Calculated properties

PET-OMat-S+D3(BJ) (machine-learned potential) gives monoclinic Sb3AlSe2S2Te2 [Cm] a lowest zone-center optical phonon frequency (negative if imaginary) of 38.38 cm⁻¹.
r²SCAN gives orthorhombic yttrium indium oxide [Pnma] (at a pressure of 4.5 GPa) a lowest zone-center optical phonon frequency (negative if imaginary) of 32.37 cm⁻¹, an average ε∞ of 4.200 and a long-wavelength refractive index n∞ averaged over polarisation directions of 2.049.
r2SCAN+rVV10 predicts that trigonal ordered Hf0.6Zr0.4S0.2Se1.8 [P3m1] has a lowest zone-center optical phonon frequency (negative if imaginary) of 12.97 cm⁻¹.
MACE-MPA-0 (machine-learned potential) gives hexagonal vanadium monoselenide [P6_3/mmc] (uniaxial strain ε = +1% along [0001]) (remark: not the ground state) a lowest zone-center optical phonon frequency (negative if imaginary) of 158.4 cm⁻¹.
PET-MAD-S 1.6 (machine-learned potential) predicts that CsHgInBr6 [P312] has a lowest zone-center optical phonon frequency (negative if imaginary) of 25.66 cm⁻¹.
r²SCAN predicts that open-framework silicon (Si24) [Cmcm] has a lowest zone-center optical phonon frequency (negative if imaginary) of 58.89 cm⁻¹.
HSE06 predicts that YNaSTe [R3m] has a lowest zone-center optical phonon frequency (negative if imaginary) of 80.57 cm⁻¹.
PBEsol predicts that cubic CaZnAl [F-43m] has a lowest zone-center optical phonon frequency (negative if imaginary) of 169.7 cm⁻¹.